Calculated properties

With DFT-r2SCAN, we obtain for a two-dimensional (2D) nanosheet of WMoS₂Te₂ (ε_biax = +2% in plane) an E_strain of 9.962 meV/atom and an average in-plane stress (tensile positive) of 2.442 N/m. Calculations on TaO in Pm3̄m, #221 with WC yield a calculated electronic band gap of 0.00 eV. With DFT-r2SCAN, we obtain for HfTi₂V₃N₆ in C2/m, #12 (under uniaxial strain of +2% in the [001] direction) an average volume per atom of 9.6 Å³ per atom. With HSE06@PBE, we obtain for InGaP2 in Cm (at 1 GPa) a calculated smallest valence-to-conduction band gap at the same k-point of 1.972 eV. When Ga0.5In0.5P (alloy, F-43m) at ambient pressure is measured, the band gap is 1.85 eV (direct). With DFT-PBEsol, we obtain for Hf₃SiO₈ in C2/m, #12 a calculated electronic band gap of 2.73 eV. Calculations on BaSrHfTiO₆ in Pmmm, #47 with DFT-PBEsol yield an average volume per atom of 13.1 Å³ per atom. With DFT-r2SCAN, we obtain for Cu₂S in Pn3̄m, #224 a me* of 0.23 m_e. Calculations on gamma′-Pt₃Al (+3% axial strain along [110] at fixed cross-section) with EAM (force field) yield an E_strain of 12.36 meV/atom and a tension-positive uniaxial stress of 8.080 GPa. With AM05, we obtain for Ag₂ZnGeS₄ in I4̄, #82 ((001)-plane biaxial strain: +1.5%, cell clamped out of plane) a calculated smallest valence-to-conduction band gap at the same k-point of 0.909 eV. When unstrained Ag2ZnGeS4 (tetragonal, I-42m) is measured, the band gap is 2.5 eV. With DFT-PBEsol, we obtain for Ag2TaNbO6 in R3 (-2% biaxial strain in the (0001) plane) a calculated smallest valence-to-conduction band gap at the same k-point of 1.452 eV. Calculations on α-LiBO₂ with DFT-r2SCAN (remark: doubtful) yield a directionally averaged hole effective mass (harmonic mean) of 2.190 m_e. Calculations on TiSi3O8 in C2/m with DFT-HSE06 yield a calculated electronic band gap of 3.50 eV.